Simulation summary

I_Si defect 2.5 Å beneath the Ni/Si-terminated (111) surface of NiSi, cell edges b₀ < a₀ < c₀; RPBE on rescaled rev-vdW-DF2 geometries (remark: the same calculation in rev-vdW-DF2 missed its lab check on pure metals); substitution energy (I taken from gaseous HI minus ½ H2, Si returned to solid Si) 3.70 eV; segregation energy (from the like site 4.9 Å deep, negative if this site is favored) -0.19 eV
BuSH adsorbed on dried amorphous SiO2, with strained, exposed Si and 1.4 free OH per nm², non-dissociative adsorption, θ = 0.69 nm⁻²; r2SCAN+rVV10 (remark: one small patch, and a learned potential made the glass; the surface is metastable, as it has a lower form); deformation energy of the surface 0.80 eV; deformation energy of the adsorbate 0.04 eV; interaction energy of the deformed adsorbate and surface -2.03 eV; nonlocal dispersion term of the adsorption energy -0.41 eV